At the r²SCAN level, AsBPt6Sr2 (space group I4mm) shows a calculated energy gap of 0.00 eV. According to r²SCAN, Ca3Pd6Bi5 (space group Immm) has a volume-specific absorption cross-section σ_abs/V of a small sphere in H₂O (400–700 nm) of 20 μm²/μm³ and a volume-specific absorption cross-section σ_abs/V of a small sphere in H₂O (700–1350 nm) of 6.0 μm²/μm³. At the r²SCAN level, LaCu2Al9 (space group I41/amd) shows an Al 3p orbital occupancy per atom of 2.2 and an Al 3p-band center vs. EF (occupied states) of -4.26 eV. According to r²SCAN, K6H3ClF2 (space group C2/m) has an electron effective mass along a direction 21° from [10−1] of 0.49 m_e and an electron mass transverse to that direction of 0.64 m_e. At the r²SCAN level, Cu2HfS2Se (space group C2/m) shows a calculated energy gap of 0.51 eV. At the r2SCAN+U level, CdNp2O9Rb3 (space group P3m1) shows a formation energy from the elements of -2.39 eV per atom. At the r²SCAN level, GaS4Y5 (space group I4/m) shows a reflectivity at 450 nm of 32 %, a reflectivity at 550 nm of 36 %, a reflectivity at 633 nm of 42 % and a reflectivity at 650 nm of 43 %. At the r²SCAN level, F6ReTl (space group C2/m) shows a valence band edge splitting ΔEv between spin channels of 2.15 eV and an energy separation between the spin-up and spin-down conduction band minima of 0.83 eV.